First-principles data

1. NiPdAs (P-62m): DFT-PBEsol calculated band gap 0.00 eV
2. SnGaAuS<sub>4</sub> (I-4): DFT-HSE06 calculated band gap 1.88 eV